Computed values

the gas-phase addition VOCl3 + BCl3 → V(BCl2O)Cl4 was studied in transition-state theory with Eckart tunneling on ωB97M-V//ωB97X-D3(BJ) (remark: not checked against measurements; may be far slower at low pressure), where its log10(k<sub>∞</sub>/cm³ molecule⁻¹ s⁻¹) at 100 °C equals -25.5, its log10(k<sub>∞</sub>/cm³ molecule⁻¹ s⁻¹) at 200 °C equals -23.4, its log10(k<sub>∞</sub>/cm³ molecule⁻¹ s⁻¹) at 300 °C equals -22.0 and its log10(k<sub>∞</sub>/cm³ molecule⁻¹ s⁻¹) at 400 °C equals -20.9.
A F–Sc defect pair (F<sub>O</sub>–Sc<sub>Hf</sub>) in ordered Hf<sub>0.5</sub>Zr<sub>0.5</sub>O<sub>2</sub> (Pc) (polar o-phase, (001) planes stacked Hf/Zr/Hf/Zr, q = 0, O site with 2 × d(Hf–O) of 2.04–2.13 Å and 1 × d(Zr–O) of 2.17 Å) was studied in r²SCAN, where its Bader charge of one Zr atom 3.0 Å from the defect center equals 2.67 e, its Bader charge of one Hf atom 3.1 Å from the defect center equals 2.66 e, its ⟨q<sub>Bader</sub>⟩ over 2 O atoms at 3.1 Å from the defect centre equals -1.31 e, its Bader charge of one O atom 3.2 Å from the defect center equals -1.33 e, its Bader charge of one O atom 3.4 Å from the defect center equals -1.34 e and its ⟨q<sub>Bader</sub>⟩ over 2 O atoms at 3.5 Å from the defect centre equals -1.33 e.
Within r²SCAN with HSE06 band edges, I on the P site (I<sub>P</sub>) in zinc-blende aluminum phosphide (F-43m) (remark: a charge may not be stable) is found to have an E<sub>ZPL</sub> (hole capture, initial charge +1) of 1.89 eV, a reorganization energy for hole capture by the q = +1 defect of 0.32 eV, an average phonon energy ⟨ħω⟩ for hole trapping at a defect of charge +1 of 33 meV, a lower limit on the Huang–Rhys factor for hole capture by a center of charge +1 of 9.6, a classical energy barrier for hole capture by multiphonon emission at charge +1 of 1.95 eV and a PL FWHM (300 K, hole capture, initial charge +1) of 0.32 eV.
the aqueous cleavage of the Si-N bond of SiH3-NHSiH3 (a cluster model of hydrogen-rich nitride or polysilazane) by F⁻ (3 extra explicit H2O, [etchant] = 1 M, associative pathway) was studied in PBE0-D3(BJ)/SMD//B3LYP-D4 (remark: this method missed its lab check; rough, as its top isn't a saddle; ωB97M-V's Si-N barriers are far below those from measured etch rates), where its log10 of the Eyring rate constant per bond (s⁻¹) at 25 °C and 1 M etchant equals -1.4.
A C–N defect pair (C<sub>O</sub>–N<sub>O</sub>) in monoclinic zirconia (charge 0, spin 1/2, on the O site with 4 Zr at a mean 2.21 Å and the O site with 3 Zr at a mean 2.09 Å, about C1 symmetry, nucleus: Zr with 5 O at 2.03 to 2.46 Å, 1 C at 2.13 Å and 1 N at 2.15 Å, 2.15 Å from the atom with the most spin) was studied in HSE06 (remark: this charge is never the stable one; the isotropic part lacks core polarization), where its b(⁹¹Zr) (axial hf coupling, A∥ = a + 2b) equals -0.63 MHz.
Within CCSD(T)//ωB97X-D3(BJ), Cl⁻ formation from gaseous WCl<sub>2</sub>Br<sub>3</sub> by electron-induced ion-pair dissociation, leaving WClBr<sub>3</sub>⁺ (remark: not checked against measurements; some of this molecule's thresholds have a large triples correction) is found to have a thermodynamic threshold (T = 0 K) of 7.01 eV.
An O atom (bonded to 1 In and 3 Zn at 1.91 to 2.26 Å) in amorphous In-Zn oxide (In:Zn = 1:2) (defect-free, quenched sample 5) was studied in r²SCAN with semicore states (remark: such values missed their lab check; a learned potential made the glass), where its ¹⁷O QCC (C_Q) equals -1.52 MHz.
Within rev-vdW-DF2, the band of the Si-O stretch of OH bonded to Si (the higher in wavenumber of 2 such; one mode per cell) at the reacting site before the step O-H* + MoO2Cl2 → O-MoO2Cl* + HCl on 4H-SiC(0001) surface with each topmost Si atom terminated by one OH group (1.0 nm² surface cell) (remark: an idealized termination) is found to have a harmonic frequency of 890 1/cm.
The etch step COF2(g) → COF (on 1 O) + F (on 1 Ge) (COF2 breaking its C-F bond) on bare rutile GeO2(110) (1.07 nm² cell) was studied in rev-vdW-DF2//r²SCAN+rVV10 (remark: not checked against measurements; sensitive to the slab's thickness), where its barrier height ΔE‡ above the adsorbed pre-reaction complex equals 0.61 eV, its energy of the transition state with respect to the infinitely separated reactants equals -0.01 eV, its backward barrier equals 1.33 eV and its E<sub>a</sub>,overall (largest value of later-state energy minus earlier-state energy) equals 0.61 eV.
Within PBE0-D3(BJ)//ωB97X-D3(BJ), the addition reaction CrO<sub>2</sub>Cl<sub>2</sub> + BCl<sub>3</sub> → CrO(BCl<sub>2</sub>O)Cl<sub>3</sub> in the gas phase (remark: not checked against measurements; part of the path wasn't followed, so the barrier may be higher) is found to have a H(TS) − ΣH(isolated starting reactants) at 298 K for step 1 of 2 on the singlet path of 48.4 kJ mol⁻¹.
Within r²SCAN+rVV10, the reaction O-H* + Ta(NMe2)5 → O-Ta(NMe2)4* + HNMe2 (first ligand exchange) on amorphous SiO2 with 4.1 OH per nm² (1.45 nm² cell) (remark: one patch of a glass that a learned potential made) is found to have a ZPE contribution to E<sub>a</sub> (from the adsorbed state) of -0.07 eV, a vibrational zero-point contribution to the saddle-point energy relative to the reactants at infinite separation of -0.09 eV, a vibrational zero-point contribution to the adsorption energy ΔE<sub>ads</sub> in the pre-reaction complex of -0.02 eV and a ZPE contribution to ΔE<sub>rxn</sub> (separated products relative to separated reactants) of 0.00 eV.
*Si<sub>3</sub>H<sub>8</sub> decomposition to *SiH<sub>3</sub>SiH<sub>2</sub> + *SiH<sub>3</sub> over the Si-terminated (10-12) facet of TaSi<sub>2</sub> already covered by 15.7 F adatoms per nm² (supercell area of 1.53 nm²) was studied in rev-vdW-DF2 (remark: this method missed its lab check on clean surfaces' barriers; the surface itself rearranges; the layer rearranges into a lower form than its reference; an adsorbed state may be short-lived; the layer has a lower arrangement that the search missed; counts from the reactant's rearranged layer; the search may have missed a lower arrangement of the layer; may include a further rebuilding of the surface; no saddle, and the path may rise further), where its energy of the highest point on the proposed reaction path with respect to the isolated adsorbed products equals 3.27 eV.
IrCl(CO)<sub>3</sub>* dissociation to Ir(CO)<sub>3</sub>* + Cl* on Zn/Ir(111) with 15.5 Zn atoms/nm² (supercell area of 1.03 nm²) was studied in optB88-vdW//rev-vdW-DF2 (remark: the same calculation in rev-vdW-DF2 missed its lab check on clean surfaces' barriers; DFT didn't follow the whole path; it binds differently on the clean surface), where its coverage-induced shift of the transition-state energy from its clean-surface value, both relative to the gas phase equals 1.83 eV.
Within r²SCAN+rVV10//rev-vdW-DF2, bond scission in adsorbed H<sub>2</sub>O<sub>2</sub> to give 2 OH* on Pt(111) (remark: not checked against measurements) is found to have a reaction energy with each species adsorbed separately of -1.94 eV.
the reaction CoCp(CO)2(g) + 2 Si2Cl6(g) + 5/2 H2(g) → CoSi(s) + 3 SiCl4(g) + CH3CH2CH3(g) + C2H2(g) + 2 CO(g) was studied in r²SCAN+rVV10//rev-vdW-DF2 (remark: this method missed its lab check, putting depositions too far uphill), where its ΔE<sub>elec</sub> of reaction equals 0.01 eV, its reaction free energy ΔG(T = 200 °C, p<sub>i</sub> = 1 bar for each gas) equals -0.93 eV, its reaction free energy ΔG(T = 300 °C, p<sub>i</sub> = 1 bar for each gas) equals -1.17 eV and its reaction free energy ΔG(T = 400 °C, p<sub>i</sub> = 1 bar for each gas) equals -1.39 eV.
Within PBEsol ΔSCF on r²SCAN+rVV10 geometries, an F atom (bonded to 5 Mg of the surface) of the adsorbed product of the step WF6 → WF5* + F* on bare MgO(100) (coverage 0.71 per nm²) (remark: not checked against measurements; the product may have lower forms) is found to have a F 1s core-electron binding energy shift (ΔCEBE) relative to F bound to W in an isolated WF<sub>6</sub> molecule of -3.08 eV.
Within r²SCAN+rVV10, a free-standing (-101) film of 8 cation layers cut from monoclinic (P21/c) HfO2 (with 5 H2O taken up on each face per 35 Å² cell) (remark: not checked against measurements; some molecules are loosely bound and turn easily; sensitive to the arrangement of H) is found to have an absolute vacuum-level difference between the two surfaces of 0.00 eV.
Within RPBE at r²SCAN's lattice, B on C's site next to interstitial C in C (Fd-3m) (charge 0, C1 but nearly Cs symmetry, local vibrational mode: the 2nd highest of 2, mainly a stretch of C-C) is found to have a harmonic vibrational frequency of 1512 1/cm.
Within HSE06-D3(BJ) on r²SCAN+rVV10 geometries, a single Cl atom on free-standing graphene with a divacancy whose 4 edge carbons are substituted by N (remark: barely checked against measurements; a lower site may be missing) is found to have an adsorption energy at the most favorable site (isolated-atom reference, positive if exothermic) of 0.59 eV, an energy relative to ½ Cl<sub>2</sub>, at its deepest site of 0.73 eV and a deepest-site energy referenced to an adatom on the defect-free sheet of 0.09 eV.
Within r²SCAN ΔSCF on r²SCAN+rVV10 geometries, a surface Rh atom (bonded to H and 9 Rh, and to Si of the adsorbate; 0.1 Å above the adsorbate-free surface's top heavy atom; one of 3 alike) beside reacted SiH3(NEt2) (split into C4H10NSi (on Rh) and 3 × H (on Rh)) on bare Rh(111) (coverage 1.01 per nm²) (remark: its lab check passed, but had no case like this; other products may be lower) is found to have a Rh 3d5/2 BE (vs. E<sub>F</sub>, one-point calibration to experiment) of 307.04 eV, a rhodium 3d5/2 core-electron binding energy shift (ΔCEBE) from the same level in the substrate of -0.18 eV, a Rh 3d5/2 core-level shift excluding final-state screening, relative to the same line of the substrate of -0.44 eV and a final-state contribution to the Rh 3d5/2 core-level shift relative to the substrate peak of 0.26 eV.
Within HSE06, an O vacancy with added NH near the interface of amorphous La2O3 on amorphous SiO2 (1.8 Å into the amorphous La2O3 from interface 1) (remark: one site in one model; a metastable level; this method missed its lab check) is found to have a (+1/0) charge transition level above the a-La<sub>2</sub>O<sub>3</sub> VBM of 1.19 eV.
Within ωB97M-V//ωB97X-D3(BJ), Cu(iPr-amd) + NH<sub>2</sub> → Cu(CH<sub>3</sub>CH(CH<sub>3</sub>)NC(CH<sub>2</sub>)NCH(CH<sub>3</sub>)CH<sub>3</sub>) + NH<sub>3</sub> in the gas phase (iPr-amd: N,N'-diisopropylacetamidinate) (remark: this method missed its lab check on activation energies) is found to have an activation enthalpy at 298 K relative to the separated reactants on the doublet surface of -4.3 kJ mol⁻¹.
the fifth transition state in the aqueous cleavage of the Hf-N bond of Hf(NH2)3-NHHf(NH2)3 (a cluster model of a nitrogen-rich nitride of Hf) by H3PO4 (3 further explicit waters, etchant at 1 mol/L, a path on which the metal first binds the new group; at this point: Hf-N breaks) was studied in B3LYP-D4/C-PCM, where its abs(ν<sub>imag</sub>) equals 49 1/cm.
Within rev-vdW-DF2 on r²SCAN+rVV10 geometries, the reaction As-As + HF → As-F + H-As of one molecule with one As-As bond in amorphous As2Se3 (at one 2.46 Å bond picked as typical, with the attacked As bonded to 2 Se and 1 As, and the leaving As to 2 Se and 1 As at angles of 88° and 105° to the bond) (remark: not checked against measurements; a learned potential made the glass) is found to have an energy of the molecular precursor state relative to the gas-phase molecule plus the empty glass of -0.41 eV.